chalcopyrite CaGeN$_2$ by r2SCANh -> magnetic moment per atom 0.00 μ_B/atom
Cd11Ga(CN2)12 (C2/m) by B3LYP -> magnetic moment per atom 0.00 μ_B/atom
CaY$_2$Te$_4$ (C2/m, No. 12) by r2SCAN+rVV10 -> magnetic moment per atom 0.00 μ_B/atom
TiRu$_7$O$_{16}$ (Immm, No. 71) by r2SCAN -> magnetic moment per atom 0.08 μ_B/atom